Simulation summary

Q: What does LAK on r2SCAN geometries give for an O atom (bonded to 3 In and 1 Zn; 2.70 Å from the defect) at an O vacancy holding one H (charge -1; as H on metal; the missing O was bonded to 2 In and 1 Zn; nearest metals In at 1.7 Å, In at 2.1 Å, Zn at 2.1 Å, In at 3.4 Å and In at 3.5 Å) in amorphous mixed oxide of indium, gallium and zinc in the atomic proportions 4:2:3 (remark: such values missed their lab check; a learned potential made the glass; metals trap two of the electrons, and in HSE06 such forms are almost never as stable as charge +1)?
A: The NQCC C_Q for ¹⁷O is 1.69 MHz.

Q: What does LAK on r2SCAN geometries give for an O atom (bonded to 2 In and 1 Zn; 3.61 Å from the defect) at an O vacancy holding one H (charge -1; as H on metal; the missing O was bonded to 3 In and 1 Ga; nearest metals In at 2.1 Å, In at 2.3 Å, Ga at 2.4 Å, In at 2.6 Å and Ga at 3.7 Å) in amorphous InGaZnO₄ (a-InGaZnO₄) (remark: such values missed their lab check; a learned potential made the glass; metals trap two of the electrons, and in HSE06 such forms are almost never as stable as charge +1)?
A: The NQCC C_Q for ¹⁷O is 3.63 MHz.

Task: estimate the HSE06 on r2SCAN geometries result for an O atom (bonded to 2 In and 1 Zn; to 3 In and 1 Zn without the defect; 3.00 Å from the defect) at an O vacancy holding one H (charge +1; as H on metal; the missing O was bonded to 3 In and 1 Zn; nearest metals Zn at 1.8 Å, In at 2.1 Å, In at 2.3 Å, In at 2.6 Å and In at 3.4 Å) in amorphous indium zinc oxide with an atomic In:Zn ratio of 2:1 (remark: such values missed their lab check; a learned potential made the glass; the sign means little, as η is near 1).
Answer: NQCC C_Q for ¹⁷O 1.31 MHz

Task: estimate the HSE06 on r2SCAN geometries result for an O atom (bonded to 1 In and 3 Zn; 3.45 Å from the defect) at an O vacancy holding two H (charge +2; as one H on metal and a hydroxyl; the missing O was bonded to 3 In and 1 Zn; nearest metals In at 2.0 Å, In at 2.5 Å, In at 2.6 Å, Zn at 2.6 Å and In at 3.6 Å) in amorphous mixed oxide of indium, gallium and zinc in the atomic proportions 5:1:3 (remark: such values missed their lab check; a learned potential made the glass).
Answer: NQCC C_Q for ¹⁷O 3.23 MHz

Task: estimate the HSE06 on r2SCAN geometries result for an O atom (bonded to 2 Ga and 1 Zn; 2.85 Å from the defect) at interstitial H (charge -1; as a hydroxyl; nearest metals Zn at 2.4 Å, Zn at 2.6 Å, Zn at 2.6 Å, Ga at 2.7 Å and In at 2.7 Å) in amorphous mixed oxide of indium, gallium and zinc in the atomic proportions 1:1:4 (remark: such values missed their lab check; a learned potential made the glass; the structure isn't a minimum in HSE06; it may ionize in a larger cell; metals trap two of the electrons, and in HSE06 such forms are almost never as stable as charge +1).
Answer: NQCC C_Q for ¹⁷O 4.58 MHz

Task: estimate the LAK on r2SCAN geometries result for an O atom (bonded to 2 Ga and 1 Zn at 1.84 to 1.97 Å) in amorphous mixed oxide of indium, gallium and zinc in the atomic proportions 1:4:1 (defect-free, quenched sample 1) (remark: such values missed their lab check; a learned potential made the glass).
Answer: NQCC C_Q for ¹⁷O 4.05 MHz

Q: What does DFT (r2SCAN) give for an O atom (bonded to 1 In, 2 Ga and 1 Zn; 2.48 Å from the defect) at an O vacancy holding one H (charge +1; as H on metal; the missing O was bonded to 1 Ga and 3 Zn; nearest metals Zn at 1.7 Å, Zn at 1.9 Å, Zn at 2.1 Å, Ga at 2.7 Å and In at 3.5 Å) in amorphous mixed oxide of indium, gallium and zinc in the atomic proportions 1:2:1 (remark: such values missed their lab check; a learned potential made the glass; the sign means little, as η is near 1)?
A: The NQCC C_Q for ¹⁷O is -2.38 MHz and the EFG tensor asymmetry is 0.98.

Task: estimate the HSE06 on r2SCAN geometries result for an O atom (bonded to 3 Ga; 3.90 Å from the defect) at an O vacancy (charge +2; the missing O was bonded to 3 Ga; nearest metals Ga at 2.1 Å, Ga at 2.1 Å, Ga at 2.3 Å, Ga at 2.7 Å and Ga at 3.1 Å) in amorphous Ga₂O₃ (a-Ga₂O₃) (remark: such values missed their lab check; a learned potential made the glass).
Answer: NQCC C_Q for ¹⁷O 5.71 MHz

Q: What does HSE06 on r2SCAN geometries give for an O atom (bonded to 4 In; to 3 In without the defect; 2.52 Å from the defect) at interstitial H (charge -1; as H on metal; nearest metals In at 1.9 Å, In at 1.9 Å, In at 2.1 Å, In at 3.0 Å and In at 3.2 Å) in amorphous indium zinc oxide with an atomic In:Zn ratio of 5:1 (remark: such values missed their lab check; a learned potential made the glass; usually not the lowest form at this charge)?
A: The NQCC C_Q for ¹⁷O is 2.93 MHz.

Task: estimate the DFT (r2SCAN) result for an O atom (bonded to 4 In at 2.10 to 2.44 Å) in amorphous In₂O₃ (a-In₂O₃) (defect-free, quenched sample 4) (remark: such values missed their lab check; a learned potential made the glass).
Answer: NQCC C_Q for ¹⁷O -2.10 MHz and EFG tensor asymmetry 0.81

Task: estimate the DFT (r2SCAN) result for an O atom (bonded to 3 Zn at 1.90 to 1.98 Å) in amorphous In-Ga-Zn oxide (In:Ga:Zn = 5:1:6) (defect-free, quenched sample 3) (remark: such values missed their lab check; a learned potential made the glass).
Answer: NQCC C_Q for ¹⁷O 2.57 MHz and EFG tensor asymmetry 0.58

Task: estimate the r2SCAN with semicore states result for an O atom (bonded to 2 In and 2 Zn at 1.98 to 2.23 Å) in amorphous mixed oxide of indium, gallium and zinc in the atomic proportions 2:1:1 (defect-free, quenched sample 2) (remark: such values missed their lab check; a learned potential made the glass).
Answer: NQCC C_Q for ¹⁷O -1.85 MHz